r2SCAN meta-GGA predicts that ordered Sr0.5Ca1.5Ge (Pmc2_1) (remark: signs depend on the cell's orientation) has a piezoelectric stress coefficient e15 of 0.33 C m⁻², a piezoelectric stress coefficient e24 of -0.13 C m⁻², a piezoelectric stress coefficient e31 of 0.08 C m⁻², a piezoelectric stress coefficient e32 of -0.25 C m⁻² and a piezoelectric stress coefficient e33 of 0.28 C m⁻².
r2SCAN meta-GGA predicts that LaPtGe2 (Cmcm) has an rms atomic displacement of lanthanum per Cartesian direction at 0 K of 0.036 Å, an rms atomic displacement of platinum per Cartesian direction at 0 K of 0.031 Å and an rms atomic displacement of germanium per Cartesian direction at 0 K of 0.042 Å.